Simulation summary

According to r2SCANh, rhombohedral CdGa18P18S (space group R3) has a low-frequency dielectric constant of 11. According to PBEsol+U, tetragonal K5MnZrNbO5F6 (space group P-42_1m) has a low-frequency dielectric constant of 38. According to r2SCAN+rVV10, rhombohedral Bi2CdTe4 (space group R-3m) has a low-frequency dielectric constant of 58. At the r2SCAN meta-GGA level, hexagonal AlC6As (space group P6_3mc) shows a low-frequency dielectric constant of 7.